crystal; case; theory; remark; net Rh growth per cycle (300 °C) [atoms/nm²]; net Rh growth per cycle (400 °C) [atoms/nm²]
thermal ALD of Rh on Rh(100) using CpRh(butadiene) followed by H2O; doses: 10 Pa for 2 s then 100 Pa for 10 s, with 5 s purges; a mean-field microkinetic model on r2SCAN+rVV10//rev-vdW-DF2 (worse than guessing on published processes); "this model missed its lab check; the precursor already loosens a ligand as it lands; the model has no sink for the precursor's carbon, so any that stays limits growth; saturation is unsure, as dense layers rebuild the surface; self-limited growth"; 1.9; 2.0